Simulation summary

solid Co(hmds)(tmeda)(C4H14NSi2) (C4H14NSi2 has SMILES C[SiH](C)[N-][SiH](C)C), molecular crystal, space group P21, 2 formula units per primitive cell
functional: rev-vdW-DF2
mean Co-N bond length: 2.064 Å
shortest intermolecular Si-H contact: 3.07 Å
shortest intermolecular C-H contact: 2.75 Å
shortest intermolecular H-H contact: 2.21 Å